## Li3MgNbO5 (space group Cm)
r2SCAN+U results
total magnetic moment per atom: 0.00 Bohr magnetons per atom

## BaLuO2Cl (space group Cmcm)
r2SCAN results
total magnetic moment per atom: 0.00 Bohr magnetons per atom

## In2Li2MgPd3 (space group Pm)
r2SCAN+rVV10 results
total magnetic moment per atom: 0.00 Bohr magnetons per atom

## BaLiS4Ta (space group I-4)
r2SCAN results
total magnetic moment per atom: 0.00 Bohr magnetons per atom